DFT results

DFT (r2SCAN) predicts that CrFe₄Ir₄ intermetallic in I4/mmm, no. 139 (remark: doubtful) has a bulk elastic modulus of 222 GPa.

hybrid DFT (HSE06) predicts that a nitrogen-for-oxygen substitution in AuBiOS in Cmme, no. 67 (doped with 25% nitrogen) has an average DOS within approximately ±0.4 eV of the Fermi level of 0.135 states/eV per atom.

r²SCAN+rVV10 gives a neutral magnesium self-interstitial in MgAl₄O₇ (magnesium aluminum oxide) in C2/c, no. 15 (48-atom cell, chemical potentials of the pure elements) an E_f of 3.33 eV.

DFT (PBEsol) gives GaAl3Sb2As2 in Amm2 a formation energy of -0.23 eV atom⁻¹.

vdW-DF-cx gives Cl substituting for O (next to 2 Sc) in La3ScO6 in Amm2 (1 in 18) a net magnetic moment of the simulation cell (spin only) of 1 μB and a maximum atom-resolved spin moment of 0.256 μB.

hybrid DFT (HSE06) gives a two-dimensional (2D) nanosheet of CdSn₂O₂Br₂ a calculated largest E_g near the Fermi energy of 3.351 eV and a calculated energy gap between occupied and unoccupied states of 3.351 eV.

hybrid DFT (HSE06) gives In₃SnBi intermetallic in P2₁/m, no. 11 (remark: doubtful: it includes the strain energy of another functional's geometry) a formation energy of 0.04 eV atom⁻¹.

B1WC predicts that Ga₃AlB₃N₇ in R3m, no. 160 has a calculated largest E_g near the Fermi energy of 3.947 eV and a calculated energy gap between occupied and unoccupied states of 3.947 eV.

DFT (PBEsol) predicts that Fe13Sn2Ge in P4/mmm has a cell volume per atom of 12.1 A^3/atom.

HISS predicts that MgFeRhPt intermetallic in F4̄3m, no. 216 has a net magnetic moment μ of 1.25 μ_B/atom.

N12 predicts that a neutral indium vacancy (site 3 of 3) in ordered In₀.₅Ga₀.₅Sb in Pm, no. 6 (24-atom cell, chemical potentials of the pure elements) (remark: doubtful) has an E_f of 1.82 eV.

v2-sregTM gives Sc₂RuIn intermetallic in P4/mmm, no. 123 a calculated E_gap of 0.00 eV.

DFT (PBEsol) gives Zr₂TaMoC₄ (zirconium tantalum molybdenum carbide) in R3m, no. 160 a single-crystal elastic constant C33 of 509.4 GPa, a single-crystal elastic constant C44 of 228.0 GPa, a Hill-averaged Poisson ratio of 0.226, a polycrystalline longitudinal elastic wave velocity v_l of 7.758 km s⁻¹, a shear sound speed (polycrystalline) of 4.617 km s⁻¹ and a Debye temperature from elastic wave velocities of 673.4 K.

mBEEF predicts that ordered Mg₀.₅Cd₀.₅Te(112̄0) surface in R3m, no. 160 (film 6.9 angstroms in thickness) has a VBM depth below vacuum of 5.86 eV.

DFT (r2SCAN) predicts that a beryllium-for-nickel substitution in L12 Ni₃Ge (1 out of 24) has an a of 3.528 Å, a ⟨d_NN⟩ (dopant site, 12-fold coordination) of 2.468 Å and a volumetric strain based on volume per atom of -0.536 %.

PBEsol+DMFT predicts that Se substituting for Mg in MgVO3 in Cmcm (1 in 8) has a maximum long-time d-shell magnetic moment in the paramagnetic phase of 1.016 μB and a max. d-shell μ_inst of 1.617 μB.

DFT (PBEsol) predicts that a lithium-for-manganese substitution in MnAlF₅ (manganese aluminum fluoride) in Cmcm, no. 63 (1 out of 6) has a net magnetic moment of the simulation cell (spin only) of 24 μB and a maximum atom-resolved spin moment of 4.149 μB.

MS0 gives In substituting for Si in SiS2 in P21/c (6.25% In) a calculated largest E_g near the Fermi energy of 3.477 eV and a calculated energy gap between occupied and unoccupied states of 0.077 eV.

DFT (PBEsol) gives ordered In₀.₂₅Ga₀.₂₅Al₀.₅P₀.₅Sb₀.₅(010) surface in Cm, no. 8 (film 4.1 angstroms in thickness) an electron affinity of 3.75 eV.

DFT (r2SCAN) gives neutral hydrogen in an interstitial position in CdZn₆S₇ (cadmium zinc sulfide) in R3m, no. 160 (42-atom host supercell) (remark: doubtful: the moment doesn't fit the electron count, so bands are partly filled on this k-mesh) a calculated largest E_g near the Fermi energy of 1.918 eV and a calculated energy gap between occupied and unoccupied states of 0.000 eV.

HISS gives Rh₆PtGa intermetallic in C2/m, no. 12 an average DOS within approximately ±0.4 eV of the Fermi level of 0.689 states/eV per atom.

DFT (r2SCAN) predicts that ordered ScTe₀.₅Se₀.₅ in P6₃/mmc, no. 194 has a cell volume per atom of 22.6 A^3/atom.

DFT (LDA) gives AuAg₇ intermetallic in Fm3̄m, no. 225 an average DOS within approximately ±0.4 eV of the Fermi level of 0.273 states/eV per atom.

DFT (r2SCAN) predicts that an arsenic-for-phosphorus substitution (site 4 of 8) in ordered In₀.₁₂₅Al₀.₈₇₅P in Cm, no. 8 (1 out of 24) has an a of 6.774 Å, a b lattice parameter of 3.911 Å, a length of lattice vector c of 25.68 Å, a ⟨d_NN⟩ (dopant site, 4-fold coordination) of 2.486 Å and a volumetric strain based on volume per atom of 0.451 %.

vdW-DF-cx gives a thin (100)-oriented layer of MoAl intermetallic (~8 Å thick) an average DOS within approximately ±0.2 eV of the Fermi level of 0.880 states/eV per atom.

rev-vdW-DF2 gives Al₃In₂GaSe₆ (aluminum indium gallium selenide) in Cm, no. 8 a directionally averaged hole effective mass (harmonic mean) of 0.281 m₀ and an energy relative to the composition-weighted average of In₅GaSe₆ and Al₅GaSe₆ in their Cm forms of -10.67 meV atom⁻¹.

hybrid DFT (HSE06) gives an arsenic-for-selenium substitution in InSbSe₂ in R3̄m, no. 166 (1 out of 14) a calculated energy gap between occupied and unoccupied states of 0.000 eV.

MACE-MPA-0 (machine-learned potential) predicts that Cs₂K₂OsO₄ (cesium potassium osmium oxide) in C2/m, no. 12 has a lowest zone-center optical phonon frequency (negative if imaginary) of 55.14 cm-1.

hybrid DFT (HSE06) gives MgYbGa₄ intermetallic in P6̄m2, no. 187 (remark: doubtful: it includes the strain energy of another functional's geometry) a formation energy of -0.38 eV atom⁻¹.

DFT (r2SCAN) predicts that ordered MgHf₀.₇₅Zr₀.₂₅Ni₂ in I4/mmm, no. 139 has an average DOS within approximately ±0.4 eV of the Fermi level of 0.689 states/eV per atom and an energy relative to the composition-weighted average of MgZrNi₂ and MgHfNi₂ in their P4/mmm forms of 0.652 meV atom⁻¹.

optB88-vdW gives a neutral Pt vacancy (site 2 of 2) in TiSnPt2S8 in P3m1 (36-atom cell) a net magnetic moment of the simulation cell (spin only) of 1.998 μB and a maximum atom-resolved spin moment of 0.488 μB.

ωB97X gives a tungsten-for-tin substitution in stannite-type copper zinc tin sulfide (1 out of 5) a calculated largest E_g near the Fermi energy of 5.697 eV, a calculated energy gap between occupied and unoccupied states of 5.697 eV, a net magnetic moment of the simulation cell (spin only) of 2 μB and a maximum atom-resolved spin moment of 1.453 μB.